one gallium atom on an unsupported 1T-ZrS₂ monolayer with two sulfur vacancies, one on each side, at the closest possible distance, where the atom settles on the sheet by r²SCAN+rVV10 (remark: the spin state depends on the k-mesh) → Hirshfeld spin moment of Ga 0.07 μ_B, N↑ − N↓ 1 μ_B